DFT results

With DFT-r2SCAN, we obtain for a neutral Ge vacancy in ZnAl2GeN4 in I-42m (Ge-rich) an energy of formation of 8.35 eV.